Calculated properties

TiTaNbMo6 (Fmm2), Zr substituting for Nb, 1 in 4 by DFT-PBEsol -> substitution energy 0.6 eV
Y2AgNi3Ge4 (C222), point defect Hf_Y, substituted fraction x = 1/6 by DFT-PBEsol -> substitution energy 1.4 eV
1T-TiS2 (P-3m1), Bi substituting for S, 1 in 18 by HSE06+D3(BJ) (remark: doubtful: it includes the strain energy of another functional's geometry) -> substitution energy 2.7 eV
Pd4Ag5 (C2/m), point defect Pt_Pd (next to 8 Ag and 4 Pd), substituted fraction x = 1/16 by DFT-HSE06 (remark: doubtful: it includes the strain energy of another functional's geometry) -> substitution energy 0.3 eV